Computed values

Calculations on the etch step *Ga + *OH + HBr(g) → *Ga-Br + H2O(g) (HBr turning OH into H2O) on GaN(0001) (0.75 ML OH + 0.25 ML H₂O, occupying all Ga top sites) (1.05 nm² supercell) with RPBE//r2SCAN+rVV10 (remark: not checked against measurements; a better way to the gas may need less; other bonds change too; the polar slab has an unscreened field; the surface is metastable, as it has a lower form) yield a desorption energy of the gaseous product of -0.62 eV.
Calculations on the reaction O-V(NMe2)3* → O-VH(NMe2)2* + MeN=CH2 (β-hydride elimination; following O-H* + V(NMe2)4 → O-V(NMe2)3* + HNMe2; the grafted V is bonded to one O of the surface) on silanol-terminated SiO₂(101) in the α-cristobalite structure, αOH = 4.9 OH/nm² (single silanols only) (1.63 nm² supercell) with HSE06-D3(BJ)//r2SCAN+rVV10 (remark: not checked against measurements; the reference surface isn't in its lowest form) yield a desorption energy of the gaseous product of 0.78 eV.
With rev-vdW-DF2//r2SCAN+rVV10, we obtain for the reaction P(SiH3)3(g) + Cl* → P(SiH3)2* + SiH3Cl(g) (exchange with a surface group; the two bonds swap partners) at a surface Ge atom on Cl-covered Ge(001)-2×1 (2.56 nm² cell) (remark: not checked against measurements; includes a rearrangement after desorption) a desorption energy of the gaseous product of -0.22 eV.
With rev-vdW-DF2//r2SCAN+rVV10, we obtain for the etch step (*Si)SiF3 + Cl(g) → *Si• + SiClF3(g) (Cl• breaking the last Si-Si back bond; once the site has reacted with 2 F2) on Si(100)-(2×1) passivated with one F per dimer atom (two per dimer) (1.18 nm² supercell) (remark: not checked against measurements; its electronic state is in doubt) a desorption energy of the gaseous product of 0.37 eV.
Calculations on the etch step *NiCl + *Cl → NiCl2(g) (the Ni is an adatom, and takes Cl from the terrace) on Ni(111) bearing 4.8 terrace Cl per nm² (0.83 nm² supercell) with rev-vdW-DF2//r2SCAN+rVV10 (remark: not checked against measurements; the open-shell product is less sure) yield a desorption energy of the gaseous product of 2.78 eV and a desorption energy of the gaseous product (from its lowest adsorbed form found) of 3.01 eV.
With r2SCAN+rVV10, we obtain for the etch step *Ru + *Br → RuBr(g) (the Ru is an adatom, and takes Br from the terrace) on Ru(101̄0) bearing 1.1 terrace Br per nm² (0.92 nm² supercell) (remark: not checked against measurements; its electronic state is in doubt; r2SCAN+rVV10's magnetism here may be an artefact; the open-shell product is less sure) a desorption energy of the gaseous product of 6.44 eV.